| formula | system | functional | remark | result |
|---|---|---|---|---|
| zinc blende GaN with Li on 12.5% of the cation sites and Zr on 25% of the cation sites | stress-free, one quasi-random Ga30Zr12Li6N48 cell | r2SCAN+rVV10 | - | average Bader charge per Ga atom 1.61 e; average Bader charge per Li atom 0.88 e; average Bader charge per Zr atom 2.26 e; average Bader charge per N atom -1.69 e |
| Pb diffusion along the Σ11 (113)[11̄0] symmetric tilt grain boundary in fcc Rh | - | PBEsol | the same calculation in r2SCAN missed its lab check | Q along [11̄0] (formation + migration) 2.63 eV; Q along [332̄] (formation + migration) 3.37 eV; activation energy difference relative to bulk diffusion, along the easiest direction -0.95 eV; Qgb,min − Q_bulk + E_seg -1.46 eV |
| α-cristobalite SiO₂(101) surface with 4.9 Cl atoms per nm² | O atom (in O3; bonded to 2 O) of reacted O3 (turned into ClO3 (with Cl from the slab, on Si)), surface coverage 0.61 nm⁻² | r2SCAN ΔSCF on r2SCAN+rVV10 geometries | its lab check passed, but had no case like this; other products may be lower; less sure, as electrons probably drifted into a level that the hole pulls down | O 1s core ionization energy (relative to the vacuum level of the surface with no adsorbate, calibrated using one experimental peak) 541.74 eV; O 1s binding energy shift relative to the substrate peak 3.29 eV; O 1s final-state shift vs. the substrate line -0.88 eV |
| isolated Ga adatom on the bare GaAs(110) surface | - | rev-vdW-DF2 | the same calculation in r2SCAN+rVV10 missed its lab check on metal adatoms | adsorption energy referenced to the isolated gas-phase atom (negative if bound) -1.931 eV |